DFT results

Crystal	Symmetry	Case	experiment	Method	Surface energy [J/m^2]
(111) orthorhombic Na5VO5 surface	Pbcm, orthorhombic	half a plane of Na4O2 termination above 2 Na	-	r2SCAN	0.54
(100) tetragonal YHfRu2 surface	P4/mmm, tetragonal	half a plane of Ru termination above YHf	-	r2SCAN	2.23
(110) FeSi-type PdAl surface	-	Al termination above PdAl	-	r2SCAN	1.84
(010) monoclinic TaVO4 surface	C2/m, monoclinic	TaVO4 termination above TaVO4	-	r²SCAN+U	1.06
(100) monoclinic SiO2 surface	P21/c, monoclinic	O termination above Si	SiO2 (amorphous): mean surface energy 0.259 J/m² (296 K, surface enthalpy, dried precipitated silica gel, heat of solution calorimetry)	r2SCAN	2.25
(100) tetragonal La4ZnIn3 surface	P4/mmm, tetragonal	half a plane of La termination above ZnIn3	-	r2SCAN	1.16
(010) monoclinic La4Ti5Si4O22 surface	C2/m, monoclinic	half a plane of Ti2O12 termination above La4Ti3Si4O10	-	r²SCAN+U	1.52
C40 VSi2	P6422	(10-10) surface, ending in half a plane of V over 2 Si	-	r2SCAN	2.34